Compound & Space group & Theory & Result \\
\hline
trigonal Cs₃CaHg₂F₉ & #164 & r2SCAN & computed smallest valence-to-conduction band separation at the same k-point 2.77 eV; computed fundamental gap including spin–orbit effects 2.66 eV \\
orthorhombic Ra₂PbSe₃ & #71 & r2SCAN+rVV10 & atomic volume 36 Å3/atom \\
monoclinic CaMg₃In₂ & #12 & r2SCAN & Mg–In nearest-neighbor distance 2.87 angstrom; Mg–Mg nearest-neighbor distance 2.88 angstrom; Ca–In nearest-neighbor distance 3.33 angstrom \\
monoclinic La₄Sb₂AsSe & #10 & r2SCAN+rVV10 & occupied Sb 5p band center relative to the Fermi level -2.17 eV; As 4s electron count per atom (filled states) 1.5; occupied As 4s band center relative to the Fermi level -10.46 eV; As 4p electron count per atom (filled states) 3.8; occupied As 4p band center relative to the Fermi level -2.49 eV; Se 4p electron count per atom (filled states) 4.6 \\